Computed values

Task: estimate the GGA-PBEsol result for SiO2 (P3121) (α-quartz structure, in compression along [10-10], other stresses relaxed) (remark: not checked against measurements).
Answer: ideal compressive strength σc (first local maximum in true stress) 24.2 GPa and compressive engineering strain at peak stress 22.9 %